First-principles data

According to DFT-r2SCAN, a Zn atom (bonded to 4 O; 3.54 Å from the defect) at an O vacancy (charge 0; the missing O was bonded to 1 In, 1 Ga and 1 Zn; nearest metals In at 1.5 Å, Zn at 1.7 Å, Ga at 2.7 Å, Zn at 2.9 Å and Zn at 3.5 Å) in reduced-density amorphous InGaZnO4 (ρ = 4.75 g cm⁻³) (remark: not checked against measurements; a learned potential made the glass; includes a lasting rearrangement of the glass; with the core hole its sign may differ) has an initial-state Zn 1s binding-energy shift (relative to its element's mean in the defect-free film) of 0.33 eV and an initial-state Zn 1s binding-energy shift (relative to the same atom without the defect) of -0.20 eV.
At the DFT-r2SCAN level, a Zn atom (bonded to 4 O; 3.88 Å from the defect) at an O vacancy holding two H (charge 0; as two H on metals; the missing O was bonded to 1 In and 3 Zn; nearest metals Zn at 2.1 Å, Zn at 2.1 Å, Zn at 2.3 Å, In at 2.3 Å and Zn at 3.2 Å) in amorphous InZnO_x (In/Zn = 1/3) (remark: not checked against measurements; a learned potential made the glass; with the core hole its sign may differ) shows an initial-state Zn 1s binding-energy shift (relative to its element's mean in the defect-free film) of -0.10 eV and an initial-state Zn 1s binding-energy shift (relative to the same atom without the defect) of 0.01 eV.
At the DFT-r2SCAN level, a Zn atom (bonded to 5 O; 3.63 Å from the defect) at interstitial H (charge +1; as a hydroxyl; nearest metals Zn at 2.4 Å, Zn at 2.5 Å, Zn at 2.7 Å, Ga at 2.9 Å and In at 2.9 Å) in amorphous phase of In-Ga-Zn-O with 1:3:6 cation stoichiometry (remark: not checked against measurements; a learned potential made the glass; without the cell's charged background, about 0.2 eV higher per unit of positive charge; with the core hole its sign may differ) shows an initial-state Zn 1s binding-energy shift (relative to its element's mean in the defect-free film) of 0.12 eV and an initial-state Zn 1s binding-energy shift (relative to the same atom without the defect) of 0.02 eV.
According to DFT-r2SCAN, a Zn atom (bonded to 5 O; 2.49 Å from the defect) at interstitial H (charge +1; as a hydroxyl; nearest metals In at 2.5 Å, Zn at 2.5 Å, Zn at 2.5 Å, Zn at 2.7 Å and In at 2.8 Å) in amorphous phase of In-Ga-Zn-O with 1:1:4 cation stoichiometry (remark: not checked against measurements; a learned potential made the glass; includes a lasting rearrangement of the glass; without the cell's charged background, about 0.2 eV higher per unit of positive charge; with the core hole its sign may differ) has an initial-state Zn 1s binding-energy shift (relative to its element's mean in the defect-free film) of 0.08 eV and an initial-state Zn 1s binding-energy shift (relative to the same atom without the defect) of 0.07 eV.